{"compound": "Rb3MgInSn3", "space_group": "P212121", "method": "HSEsol", "theoretical energy gap [eV]": 1.27}
{"compound": "NiInO3", "space_group": "Pnma", "method": "r2SCAN+U", "V/N [Å^3/atom]": 10.2}
{"compound": "CuZn3Ti4N8", "space_group": "P1", "method": "r2SCAN meta-GGA", "heat of formation [eV atom⁻¹]": -0.94}
{"compound": "Ti8OsCu2Te", "space_group": "Pmmm", "method": "HSE06+D3", "D_calc [g/cm3]": 7.50, "E_hull (compound itself excluded from the hull) [meV atom⁻¹]": 73}
{"compound": "Al2RhSe5", "space_group": "P21/m", "method": "r2SCAN+rVV10", "net magnetic moment μ [Bohr magnetons per atom]": 0.00}
{"compound": "NaGaH4", "space_group": "P21/c", "method": "r2SCANh", "total releasable H2 content by weight [%]": 4.17}
{"compound": "Co3Ge", "space_group": "P4/mmm", "method": "r2SCAN meta-GGA", "bulk modulus [GPa]": 191}
{"compound": "Zn2ScAlSeS4", "space_group": "R3m", "method": "optB86b-vdW", "V/N [Å^3/atom]": 20.7}
{"compound": "Na3Mg3Hf6Ta2N14", "space_group": "R3", "method": "GGA-PBEsol", "net magnetic moment μ [Bohr magnetons per atom]": 0.00}
{"compound": "PbOs2O6", "space_group": "P-31m", "method": "r2SCAN meta-GGA", "net magnetic moment μ [Bohr magnetons per atom]": 0.00}
{"compound": "GeSi2Te5", "space_group": "P21/c", "method": "r2SCAN+rVV10", "V/N [Å^3/atom]": 32.0}
{"compound": "BaCaVO(PO4)2", "space_group": "P21/c", "method": "r2SCAN+U", "D_calc [g/cm3]": 3.95, "E_hull (compound itself excluded from the hull) [meV atom⁻¹]": -8}
{"compound": "CuGe2O5", "space_group": "C2/m", "method": "r2SCAN meta-GGA", "heat of formation [eV atom⁻¹]": -1.53}
{"compound": "Fe2MoO6", "space_group": "Pbcn", "method": "r2SCAN meta-GGA", "V/N [Å^3/atom]": 10.6}
{"compound": "LiCuO2", "space_group": "R-3m", "method": "r2SCAN+U", "largest site-resolved magnetic moment [μB]": 0.98, "saturation magnetic polarisation Js [T]": 0.00, "E(lowest non-FM order) − E(FM) [meV per magnetic atom]": -11}
{"compound": "AlN", "space_group": "Pm-3n", "method": "r2SCAN meta-GGA", "shear modulus [GPa]": 81, "Young's modulus [GPa]": 211, "experiment": "AlN (P63mc): shear modulus 131 GPa, Young's modulus 300 GPa (ceramic, 95% purity, zero open porosity)"}